Within HSE06+D3(BJ)//r²SCAN+rVV10, Sn_6 on H-terminated Si(100)-(2×1), one H per dimer atom (lowest-energy structure found, unreacted with the surface) (remark: the same calculation in r2SCAN+rVV10 missed its lab check; includes a change of depth between the clusters; rests on an intact structure that is metastable against reacting with the surface) is found to have a reaction energy for dissociation into adsorbed fragments of 4 and 2 atoms of 2.78 eV.